DFT results

## LiCoPO4 [Pc], element: Li
r2SCAN+U results
energy above hull (E$_{hull}$) of the Li-free host framework: 59 meV/atom

## Li$_4$Fe$_3$F$_{12}$ [R$\bar{3}$], element: Li
r2SCAN+U results
energy above hull (E$_{hull}$) of the Li-free host framework: 66 meV/atom

## LiMgRhCl$_6$ [P2/c], element: Li
r2SCAN results
energy above hull (E$_{hull}$) of the Li-free host framework: 100 meV/atom

## LiCr(CO$_3$)$_2$ [R$\bar{3}$], element: Li
r2SCAN results
energy above hull (E$_{hull}$) of the Li-free host framework: 120 meV/atom

## LiNi$_2$O$_4$ [Imma], element: Li
r2SCAN+U results
energy above hull (E$_{hull}$) of the Li-free host framework: 139 meV/atom

## LiMnAsO4 [Cmcm], element: Li
r2SCAN+U results
energy above hull (E$_{hull}$) of the Li-free host framework: 4 meV/atom

## Li$_2$Co$_2$(PO$_4$)(P$_2$O$_7$) [P1], element: Li
r2SCAN+U results
energy above hull (E$_{hull}$) of the Li-free host framework: 94 meV/atom

## LiCrO(SO4) [P-1], element: Li
r2SCAN+U results
energy above hull (E$_{hull}$) of the Li-free host framework: 55 meV/atom